| compound | system | functional | remark | mean cation–anion relative polar displacement along the plane normal in the bulk [Å] |
|---|---|---|---|---|
| short-circuited Ag(001)/PbTiO$_3$(001)/Ag(001) capacitor with a tetragonal P4mm film | 17 cation planes thick, ending in PbO, fcc Ag strained to fit the film, abrupt single-domain model | r²SCAN+rVV10 | not checked against measurements | 0.41 |
| TiN/Al$_{0.67}$Sc$_{0.33}$N/TiN stack in short circuit ((0001)-oriented wurtzite film, Ti-terminated (111) electrodes) | 8 cation planes thick, ordered alloy with zigzag chains of the rarer cation, rock-salt TiN strained to fit the film, abrupt single-domain model, with 1/3 N removed for each outermost cation at its top interface, polarized toward the top interface | r²SCAN+rVV10 | not checked against measurements | 0.50 |
| a shorted capacitor of wurtzite GaN (0001) between C-ended TaC(111) electrodes | 8 cation planes thick, rock-salt TaC strained to fit the film, single domain | r²SCAN+rVV10 | not checked against measurements | 0.64 |
| TaN/Zn$_{0.67}$Mg$_{0.33}$O/TaN stack in short circuit ((0001)-oriented wurtzite film, N-terminated (111) electrodes) | ferroelectric: 8 cation layers, single domain, ordering: zigzag minority-cation chains, electrodes: rock-salt TaN strained to the ferroelectric, interfaces: abrupt | r²SCAN+rVV10 | not checked against measurements | 0.61 |
| wurtzite AlN(0001) thin-film capacitor with its top and bottom Cu(001) electrodes shorted together | 8 cation layers thick, fcc Cu strained to match the film, abrupt interfaces, single domain | r²SCAN+rVV10 | not checked against measurements | 0.59 |
| FE ZrO$_2$(111) (Pca2_1) between (111)-oriented molybdenum plates with no voltage across them | monodomain film of 6 cation layers, body-centered cubic molybdenum strained to match it, abrupt interfaces, cubic fluorite as the nonpolar reference | r²SCAN+rVV10 | not checked against measurements | 0.17 |
| wurtzite AlN(0001) thin-film capacitor with its top and bottom Pt(111) electrodes shorted together | 6 cation layers thick, fcc Pt strained to match the film, abrupt interfaces, single domain | r²SCAN+rVV10 | not checked against measurements | 0.59 |
| wurtzite Al$_{0.67}$Sc$_{0.33}$N(0001) thin-film capacitor with its top and bottom Al(111) electrodes shorted together | 8 cation planes thick, ordered alloy with zigzag chains of the rarer cation, fcc Al strained to fit the film, abrupt single-domain model, with 1/3 H added for each outermost cation at its top interface, polarized toward the top interface | r²SCAN+rVV10 | not checked against measurements | 0.50 |
| LaNiO$_3$(001)/Pca2_1-ZrO$_2$(001)/LaNiO$_3$(001) heterostructure in short circuit with NiO$_2$ electrode termination at both interfaces | 8 cation planes thick, cubic perovskite LaNiO3 strained to fit the film, abrupt single-domain model, polarization counted from cubic fluorite | r²SCAN+rVV10 | not checked against measurements | 0.29 |
| RuO$_2$/AlN/RuO$_2$ stack in short circuit ((0001)-oriented wurtzite film, O-terminated (101) electrodes) | t$_{FE}$ = 8 cation layers, rutile RuO$_2$ strained to the FE lattice, monodomain | r²SCAN+rVV10 | not checked against measurements | 0.59 |